[DFT (r2SCAN)] Tl2I3Br (P4/nmm): high-frequency dielectric constant ε∞ = 6.18
[DFT (r2SCAN)] K3TlF6 (Pn-3): high-frequency dielectric constant ε∞ = 2.06, lowest optical phonon frequency at Γ = -72 cm^-1, highest zone-centre phonon wavenumber with the longitudinal-optical (LO) correction = 465 cm^-1
[DFT (r2SCAN)] K2AuSb (Cmcm): high-frequency dielectric constant ε∞ = 6.99
[DFT (r2SCAN)] Tl2Se3 (C2/c): high-frequency dielectric constant ε∞ = 12.77, lowest optical phonon frequency at Γ = -50 cm^-1, highest zone-centre phonon wavenumber with the longitudinal-optical (LO) correction = 252 cm^-1
[DFT (r2SCAN)] Sc(ClO2)3 (R32): high-frequency dielectric constant ε∞ = 2.40, lowest optical phonon frequency at Γ = -67 cm^-1, highest zone-centre phonon wavenumber with the longitudinal-optical (LO) correction = 921 cm^-1
[DFT (r2SCAN)] LiAgGe2Te3 (R3m): high-frequency dielectric constant ε∞ = 26.25
[DFT (r2SCAN)] NaAsSe2 (C2/c): high-frequency dielectric constant ε∞ = 7.94, lowest optical phonon frequency at Γ = 32 cm^-1, highest zone-centre phonon wavenumber with the longitudinal-optical (LO) correction = 265 cm^-1, mean polar phonon frequency = 34 cm^-1
[DFT (r2SCAN)] CsKHfO3 (I4mm): high-frequency dielectric constant ε∞ = 3.30, lowest optical phonon frequency at Γ = 74 cm^-1, highest zone-centre phonon wavenumber with the longitudinal-optical (LO) correction = 748 cm^-1, mean polar phonon frequency = 168 cm^-1, lattice contribution to the static permittivity = 6.9
[DFT (r2SCAN)] paraelectric SbSI: high-frequency dielectric constant ε∞ = 9.06; vs expt.: SbSI (phase not stated): electronic permittivity = 10 (along c, 295 K)
[hybrid DFT (HSE06)] TlBF4 (I41/amd): high-frequency dielectric constant ε∞ = 2.17, lowest optical phonon frequency at Γ = 19 cm^-1, highest zone-centre phonon wavenumber with the longitudinal-optical (LO) correction = 1153 cm^-1
[DFT (r2SCAN)] Ca3Al2Ge4O14 (P321): high-frequency dielectric constant ε∞ = 3.22, frequency of the lowest-lying optical mode = 40 cm^-1, highest zone-centre phonon wavenumber with the longitudinal-optical (LO) correction = 909 cm^-1, Pekar factor 1/ε∞ − 1/ε_0 = 0.256
[DFT (r2SCAN)] Ba2BN2Cl (R-3m): high-frequency dielectric constant ε∞ = 3.39
[DFT (r2SCAN)] LiBaScF6 (F-43m): high-frequency dielectric constant ε∞ = 2.23, lowest optical phonon frequency at Γ = 62 cm^-1, highest zone-centre phonon wavenumber with the longitudinal-optical (LO) correction = 580 cm^-1, mean polar phonon frequency = 140 cm^-1
[DFT (r2SCAN)] LiAgSn2Te3 (R3m): high-frequency dielectric constant ε∞ = 21.22
[DFT (r2SCAN)] Cs2TiAs2 (Ibam): high-frequency dielectric constant ε∞ = 8.05
[DFT (r2SCAN)] defect chalcopyrite HgGa2Se4: high-frequency dielectric constant ε∞ = 7.61
[DFT (r2SCAN)] WAsSe (R-3m): high-frequency dielectric constant ε∞ = 14.93, frequency of the lowest-lying optical mode = 41 cm^-1, highest zone-centre phonon wavenumber with the longitudinal-optical (LO) correction = 351 cm^-1, maximum refractive index n over all polarization directions = 4.30, average Born effective charge of W = -1.96 e
[hybrid DFT (HSE06)] CsSbO(OH)4 (I222): high-frequency dielectric constant ε∞ = 2.81, lowest optical phonon frequency at Γ = 60 cm^-1, highest zone-centre phonon wavenumber with the longitudinal-optical (LO) correction = 3608 cm^-1
[DFT (r2SCAN)] Cs2LiGaF6 (R3m): high-frequency dielectric constant ε∞ = 2.29, lowest optical phonon frequency at Γ = 77 cm^-1, highest zone-centre phonon wavenumber with the longitudinal-optical (LO) correction = 521 cm^-1, mean polar phonon frequency = 159 cm^-1
[DFT (r2SCAN)] Nd14Ti15O39S12 (Pmm2): high-frequency dielectric constant ε∞ = 5.91, frequency of the lowest-lying optical mode = 30 cm^-1, highest zone-centre phonon wavenumber with the longitudinal-optical (LO) correction = 1036 cm^-1, maximum refractive index n over all polarization directions = 2.45, maximum principal value of the titanium Born effective charge tensor = 7.09 e
[DFT (r2SCAN)] orthorhombic PdS2 (Pbca): high-frequency dielectric constant ε∞ = 11.18, frequency of the lowest-lying optical mode = 21 cm^-1, highest zone-centre phonon wavenumber with the longitudinal-optical (LO) correction = 475 cm^-1, maximum refractive index n over all polarization directions = 3.77, average Born effective charge of Pd = -0.36 e
[DFT (r2SCAN)] RbNbB2O6 (Pmn21): high-frequency dielectric constant ε∞ = 3.16, lowest optical phonon frequency at Γ = 13 cm^-1, highest zone-centre phonon wavenumber with the longitudinal-optical (LO) correction = 1535 cm^-1
[DFT (r2SCAN)] cubic perovskite RbCaF3: high-frequency dielectric constant ε∞ = 2.08, frequency of the lowest-lying optical mode = 65 cm^-1, highest vibrational frequency = 501 cm^-1
[DFT (r2SCAN)] Ga2S3 (Pmmn): high-frequency dielectric constant ε∞ = 5.02; vs expt.: Ga2S3 (γ, F-43m): electronic permittivity = 5.8 (298 K, infrared reflectivity)
[DFT (r2SCAN)] BaAl2Si2O8 (C2/c): high-frequency dielectric constant ε∞ = 2.55, lowest optical phonon frequency at Γ = 53 cm^-1, highest zone-centre phonon wavenumber with the longitudinal-optical (LO) correction = 1138 cm^-1
[DFT (r2SCAN)] HgMoO4 (C2/c): high-frequency dielectric constant ε∞ = 5.02
[hybrid DFT (HSE06)] CsTi2O3F3 (F-43m): high-frequency dielectric constant ε∞ = 3.04, lowest optical phonon frequency at Γ = 45 cm^-1, highest zone-centre phonon wavenumber with the longitudinal-optical (LO) correction = 906 cm^-1
[DFT (r2SCAN)] α-NbO(PO4): high-frequency dielectric constant ε∞ = 3.81, frequency of the lowest-lying optical mode = 69 cm^-1, highest zone-centre phonon wavenumber with the longitudinal-optical (LO) correction = 1227 cm^-1, Pekar factor 1/ε∞ − 1/ε_0 = 0.172
[DFT (r2SCAN)] Hf3TiO8 (I-42m): high-frequency dielectric constant ε∞ = 5.00, lowest optical phonon frequency at Γ = 64 cm^-1, highest zone-centre phonon wavenumber with the longitudinal-optical (LO) correction = 792 cm^-1, mean polar phonon frequency = 102 cm^-1
[DFT (r2SCAN)] Li5I2Br3 (I4/mmm): high-frequency dielectric constant ε∞ = 3.42, lowest optical phonon frequency at Γ = 33 cm^-1, highest zone-centre phonon wavenumber with the longitudinal-optical (LO) correction = 361 cm^-1, total hyperbolic bandwidth = 262 cm^-1, frequency of the softest polar mode = 33 cm^-1
[DFT (r2SCAN)] AuSCl (P21/c): high-frequency dielectric constant ε∞ = 7.12
[hybrid DFT (HSE06)] ZnAsP (P21): high-frequency dielectric constant ε∞ = 8.55, lowest optical phonon frequency at Γ = 93 cm^-1, highest zone-centre phonon wavenumber with the longitudinal-optical (LO) correction = 401 cm^-1